Within HSE06, TaSbO5 (space group Cc) is found to have a calculated smallest direct band-gap energy E_g,dir of 4.19 eV, a calculated band gap including spin-orbit coupling of 4.19 eV, a density of 7.72 g/cm³ and an energy above the convex hull of competing phases of -12 meV atom⁻¹.

MgNiInRhO6 (space group R3) was studied in r²SCAN, where its mean atomic volume equals 10.6 Å³/atom.

Within r2SCAN+rVV10, half-Heusler LiZnAs (space group F-43m) is found to have a ΔH_f of -0.61 eV/atom.

Mg2Co5SiB2 (space group P4/mbm) was studied in r²SCAN, where its net magnetic moment μ equals 0.00 μB per atom.